Simulation summary

TlAgFe$_2$Cl$_8$ (space group R$\bar{3}$, #148)
functional: r2SCAN+U+rVV10 shifted to the HSE06 gap
refractive index at 589 nm (E ⊥ c): 2.12
c-axis refractive index at 589 nm: 2.07

Y$_2$CH$_2$ (space group P$\bar{3}$m1, #164)
functional: r²SCAN
Y-site V$_{zz}$: 1.36 ×10²¹ V/m²
(V$_{xx}$ − V$_{yy}$)/V$_{zz}$ at the Y site: 0.00
C-site V$_{zz}$: 0.61 ×10²¹ V/m²
(V$_{xx}$ − V$_{yy}$)/V$_{zz}$ at the C site: 0.00
H-site V$_{zz}$: 0.05 ×10²¹ V/m²
(V$_{xx}$ − V$_{yy}$)/V$_{zz}$ at the H site: 0.00

TlHg$_2$CdF$_8$ (space group Pmmm, #47)
functional: r²SCAN
calculated E$_g$^SOC: 0.00 eV

Hf$_2$TiN (space group Immm, #71)
functional: r²SCAN
elastic constant C$_{11}$: 315 GPa
elastic constant C$_{12}$: 103 GPa
elastic constant C$_{13}$: 80.4 GPa
elastic constant C$_{22}$: 335 GPa
elastic constant C$_{23}$: 110 GPa
elastic constant C$_{33}$: 270 GPa